Simulation summary

Task: estimate the HSE06 result for Eu2H3I (space group P-3m1).
Answer: calculated bandgap energy 1.34 eV

Task: estimate the r2SCAN result for zirconium monoboride (space group R-3m).
Answer: calculated bandgap energy 0.00 eV
In experiments on ZrB (cubic, Fm-3m), the band gap is 0 eV (a metal, no gap).